| compound | symmetry | method | width of the hyperbolic energy window [eV] | CIELAB chroma | L* colour parameter | a* | b* component in CIE L*a*b* color space | lowest plasma energy ħω_p over all polarisations [eV] |
|---|---|---|---|---|---|---|---|---|
| Ba3La2Ge2Se4 | P63/mmc, hexagonal | r²SCAN+rVV10 | 0.25 | 9 | 58 | 8 | 5 | 0.17 |
| Pd4Cu2S | P4/mmm, tetragonal | r2SCAN | 0.00 | 6 | 82 | 2 | 5 | 3.58 |